compound	system	method	remark	result
isolated system of one neutral strontium atom and one neutral lutetium atom	lowest electronic state found, relative to the separate atoms	scalar-relativistic LDA	not checked against measurements	interaction energy (0.8 Å apart) 552.9 eV; interaction energy (0.9 Å apart) 342.4 eV; interaction energy (1 Å apart) 216.5 eV; interaction energy (1.1 Å apart) 139.9 eV; interaction energy (1.2 Å apart) 91.82 eV; interaction energy (1.3 Å apart) 61.33 eV
pair of neutral Cd atoms in vacuum	lowest electronic state found, relative to the separate atoms	scalar-relativistic CCSD(T)	not checked against measurements	interaction energy (3 Å apart) 0.084 eV
isolated system of one neutral argon atom and one neutral manganese atom	lowest electronic state found, relative to the separate atoms	scalar-relativistic MP2	not checked against measurements	interaction energy (1.2 Å apart) 33.07 eV; interaction energy (1.3 Å apart) 22.72 eV; interaction energy (1.4 Å apart) 16.40 eV; interaction energy (1.5 Å apart) 11.58 eV; interaction energy (1.6 Å apart) 8.302 eV; interaction energy (1.8 Å apart) 4.406 eV
isolated system of one neutral nickel atom and one neutral tellurium atom	lowest electronic state found, relative to the separate atoms	scalar-relativistic r2SCAN	not checked against measurements	interaction energy (2.2 Å apart) -3.020 eV